DFT results

HfPtS4 (space group P-3m1, no. 164), +1% (0001) biaxial strain by DFT (LDA) => E_strain 2.431 meV per atom, ⟨σ∥⟩ (tension positive) 2.008 GPa
Na2CaSnBr6 (space group R3, no. 146) by revM11 => computed lowest direct band-gap energy E_dir 8.719 eV
Co3Si (space group Pm-3m, no. 221), -0.75% (111) biaxial strain by DFT-PBEsol (remark: without LO-TO splitting) => highest optical phonon frequency at Γ 362 cm-1
YPSe4 (space group P-1, no. 2), at p = 0.5 GPa by r2SCAN+D3(BJ) => length of lattice vector a 6.652 Å, b lattice parameter 6.829 Å, unit-cell edge length c 7.020 Å, calculated density 4.590 g/cc, mean nearest-neighbour distance 2.303 Å
K2ScRuO6 (space group Amm2, no. 38), fixed K2TiRuO6 cell by DFT-r2SCAN => DOS within ~0.2 eV of EF 0.367 states/eV per atom, spin polarisation of the electronic states near the Fermi level 75.36 %, largest single-site spin moment (m_max) 0.504 μ_B
CdAl4Sb4S (space group R3m, no. 160) by r2SCAN+rVV10 => electron effective mass m* 0.17 mₑ
Zr3Co (space group Cmcm, no. 63), [010], [001] shear strain component = +0.75% by DFT-PBEsol (remark: without LO-TO splitting) => highest optical phonon frequency at Γ 220 cm-1
Nb2GaC MAX phase (space group P63/mmc), +1.6% biaxial strain in the (10-10) plane by GAM => DOS within ~0.2 eV of EF 0.412 states/eV per atom, E_strain 7.500 meV per atom, ⟨σ∥⟩ (tension positive) 5.474 GPa
Cu3Si (space group Pmmm) by DFT-PBEsol => electron-phonon coupling constant λ 0.374, conduction-electron mean free path at 300 K 12.32 nm
ordered Na2Se0.5S0.5 (space group Pmmn, no. 59), superlattice with 2/2 periodicity by DFT-PBEsol => static dielectric constant 7
ordered CdS0.6Te0.4 (space group I-4m2, no. 119), -2.25% [001] uniaxial strain, lateral dimensions fixed by rev-vdW-DF2 => E_strain 2.503 meV per atom, σ (uniaxial, tension positive) -1.217 GPa
ordered Mg0.5Hg0.5S (space group Cm, no. 8) by DFT-r2SCAN => length of lattice vector a 7.139 Å, b lattice parameter 3.791 Å, unit-cell edge length c 7.164 Å, calculated density 5.413 g/cc, mean nearest-neighbour distance 2.419 Å, ∠(a, c) of the conventional cell 113.9 degrees
Ba3SnN (space group Pm-3m) by vdW-DF2 => volume 37 A^3/atom
GaAl3Sb3As (space group Pmm2, no. 25), +1.5% (100) biaxial strain by DFT-PBEsol => E_strain 4.480 meV per atom, ⟨σ∥⟩ (tension positive) 1.723 GPa
BeAgAuSiS4 (space group I-4, no. 82) by WC (remark: doubtful: it includes the strain energy of another functional's geometry) => formation energy from the elements -0.5 eV per atom
NbNi3 (space group Pmmn, no. 59), -1.6% (010) biaxial strain by PET-OMat-S (machine-learned potential) => E_strain 7.985 meV per atom, ⟨σ∥⟩ (tension positive) -6.497 GPa